Simulation summary

The ligand transfer F* + TiCl4 → Cl* + TiFCl3, which hands Cl to a top Al atom (originally bonded to 3 O and 3 F; already with 1 Cl in place of as many F) on fluorinated alpha-Al2O3(0001), 15.3 F/nm² (1.37 nm² surface cell) was studied in RPBE//r²SCAN+rVV10 (remark: not checked against measurements), where its E_ads before reaction (negative = bound) equals 0.22 eV and its reaction energy ΔE = E(separated products) − E(separated reactants), lowest-energy surface structure found equals 1.24 eV. Within HSE06-D3(BJ)//r²SCAN+rVV10 with a ωB97M-V cluster correction, the etch step (*O)3SiF + CH3F(g) → (*O)2SiF2 + *OCH3 (CH3F breaking the Si-O back bond) on a-SiO2 with a surface fluorine concentration of 4.1 at./nm² (Si site, starting coordination 1 F (1.56 Å) + 3 O (1.61, 1.62, 1.64 Å), rupture of the 1.61 Å bond, lateral cell area 1.45 nm²) (remark: not checked against measurements; one patch of a glass that a learned potential made; one site of one small amorphous model; the surface is metastable, as it has a lower form) is found to have an adsorption energy E_ads before reaction (negative = exothermic) of -0.31 eV. Within ωB97M-V//r²SCAN+rVV10, the reaction ZnEt2 → ZnEt* + Et* (dissociative adsorption) on GaAs(110) surface, no adsorbates or surface termination groups (1.35 nm² surface cell) (remark: not checked against measurements) is found to have an E_ads before reaction (negative = bound) of -0.97 eV and a ΔE_rxn from the separated reactants to the product of -1.63 eV. Within HSE06-D3(BJ)//r²SCAN+rVV10, the etch step (*N)3Si(NH2) + HCl(g) → (*N)3SiCl + NH3(g) (HCl replacing NH2) on (10-10) surface of β-Si3N4 terminated by NH2 (4.5 nm⁻²) and NH (4.5 nm⁻²) (1.32 nm² surface cell) (remark: not checked against measurements; a proton is already shared or passed in the adsorbed state) is found to have an adsorption energy E_ads before reaction (negative = exothermic) of -1.57 eV. Within ωB97M-V//r²SCAN+rVV10, the reaction PH2C(CH3)3(g) → PH2* + C(CH3)3* (dissociative adsorption) at neighbouring atoms of two dimers in one row (bare Si and bare Si) on otherwise H-covered Si(001)-2×1 (2.36 nm² cell) (remark: not checked against measurements) is found to have an E_ads before reaction (negative = bound) of -1.87 eV and a ΔE_rxn from the separated reactants to the product of -3.23 eV. Within ωB97M-V//r²SCAN+rVV10, the ligand transfer F* + AlCl(CH3)2 → Cl* + AlF(CH3)2, which hands Cl to a top Zr atom (originally bonded to 6 F) on glassy ZrF4 (1.39 nm² surface cell) (remark: not checked against measurements; one site of one small amorphous model) is found to have an E_ads before reaction (negative = bound) of -1.60 eV, an E_rxn, isolated reactants to isolated products of 0.06 eV, a ΔE from separated reactants to adsorbed products, prior to desorption of -1.49 eV and a ΔE_des of the gaseous product of 1.55 eV. The etch step (*Ge)2(*GeBr)GeBr + H(g) → (*Ge)(*GeBr)GeHBr + *Ge• (H• breaking the Ge-Ge back bond) on Ge(100)-(2×1), with one Br on each dimer atom (1.28 nm² cell) was studied in RPBE//r²SCAN+rVV10 (remark: not checked against measurements), where its adsorption energy E_ads before reaction (negative = exothermic) equals 0.09 eV and its reaction energy ΔE_r (product relative to isolated reactants) equals -0.69 eV. Within HSE06-D3(BJ)//r²SCAN+rVV10, the etch step Cl2(g) → Cl (on 1 Hf and 1 O) + Cl (on 2 Hf), with the surface's Hf-O formed, and Hf-O parted (Cl2 breaking its Cl-Cl bond) on clean (001) facet of m-HfO2 (1.06 nm² surface cell) (remark: not checked against measurements; the surface is metastable, as it has a lower form) is found to have an E_ads before reaction (negative = bound) of -0.70 eV and a ΔE from the separated reactants to the product of -2.00 eV. The etch step (*Ge)(*Si)SiF2 + F2(g) → (*Si)SiF3 + *GeF (F2 breaking the Si-Ge back bond; once the site has reacted with 1 F2) on Si0.5Ge0.5(100)-(2×1) slab with every dimer atom bonded to a single F (site where one silicon atom initially binds F, F, Si and Ge at 1.59, 1.59, 2.34 and 2.38 Å respectively, in-plane cell area 1.22 nm²) was studied in RPBE//r²SCAN+rVV10 (remark: not checked against measurements; one random arrangement of the alloy), where its E_ads before reaction (negative = bound) equals 0.20 eV. Within HSE06-D3(BJ)//r²SCAN+rVV10, the ligand transfer F* + HBr → Br* + HF, which hands Br to a top Hf atom (originally bonded to 6 F) on HfF4 (100) (1.52 nm² surface cell) (remark: not checked against measurements) is found to have an E_ads before reaction (negative = bound) of -0.60 eV, an E_rxn, isolated reactants to isolated products of 0.12 eV, a ΔE from separated reactants to adsorbed products, prior to desorption of -0.26 eV and a ΔE_des of the gaseous product of 0.38 eV. The reaction InMe3 → InMe2* + Me* (dissociative adsorption) on bare InAs(110) (1.57 nm² cell) was studied in HSE06-D3(BJ)//r²SCAN+rVV10 (remark: not checked against measurements), where its E_ads before reaction (negative = bound) equals -1.38 eV and its ΔE_rxn from the separated reactants to the product equals -1.72 eV. Within ωB97M-V//r²SCAN+rVV10, the ligand transfer O* + PF5 → O-PF4* + F*, which hands F to a top Sn atom (originally bonded to 5 O) on bare rutile SnO2(110) (1.29 nm² cell) (remark: not checked against measurements; sensitive to the slab's thickness) is found to have an E_ads before reaction (negative = bound) of -1.88 eV and a ΔE from the separated reactants to the product of -1.90 eV. Within rev-vdW-DF2//r²SCAN+rVV10, the reaction NH3 → NH2* + H* (dissociative adsorption) on clean (111) surface of Cu (0.88 nm² surface cell) (remark: not checked against measurements) is found to have an E_ads before reaction (negative = bound) of -0.66 eV, a ΔE_rxn from the separated reactants to the product of 0.08 eV and a reaction energy at the most stable site found, from separated reactants to product of -0.07 eV. Within rev-vdW-DF2//r²SCAN+rVV10, the ligand transfer F* + SiHCl(CH3)2 → H* + SiFCl(CH3)2, which hands H to a top Al atom (originally bonded to 5 F) on surface site with coordination number 5 on α-AlF3(01-12) (1.92 nm² surface cell) (remark: not checked against measurements) is found to have an E_ads before reaction (negative = bound) of -0.93 eV, an E_rxn, isolated reactants to isolated products of 0.77 eV and a ΔE from separated reactants to adsorbed products, prior to desorption of 0.96 eV. The reaction H2O(g) → OH* + H* (dissociative adsorption; OH goes to the In atom and H to the N atom) at two bonded surface atoms (bare In and bare N) on InN(11-20) surface without adsorbates (1.40 nm² surface cell) was studied in HSE06-D3(BJ)//r²SCAN+rVV10 (remark: not checked against measurements), where its E_ads before reaction (negative = bound) equals -1.36 eV and its ΔE_rxn from the separated reactants to the product equals -1.60 eV. The reaction TiCl4 → TiCl3* + Cl* (dissociative adsorption) on bare Ir(111) (1.02 nm² cell) was studied in RPBE//r²SCAN+rVV10 (remark: not checked against measurements), where its E_ads before reaction (negative = bound) equals -0.03 eV, its ΔE_rxn from the separated reactants to the product equals 0.17 eV and its reaction energy at the most stable site found, from separated reactants to product equals 0.12 eV.